{"formula": "MgAl2TiO6", "sg": "P4/mmm", "xc": "MACE-MPA-0 (machine-learned potential)", "elastic constant C44 [GPa]": 106.8, "Poisson's ratio (Voigt–Reuss–Hill average)": 0.252, "aggregate compressional wave velocity VP [km s⁻¹]": 9.436, "polycrystalline transverse sound velocity [km s⁻¹]": 5.434, "Debye characteristic temperature from elastic data [K]": 846.6}